First-principles data

PBEsol on HSE06 geometries gives the Ca_Hf–W_Hf center in m-HfO₂ (charge +1, spin 1/2, about C1 symmetry, nucleus: Hf with 7 O at 2.04 to 2.23 Å, 2.22 Å from the atom with the most spin) (remark: this charge is never the stable one; the isotropic part lacks core polarization) a ¹⁷⁷Hf isotropic hyperfine parameter a_iso of -12.1 MHz and a ¹⁷⁷Hf dipolar HFC A_dip (A∥ = A_iso + 2A_dip) of -0.40 MHz.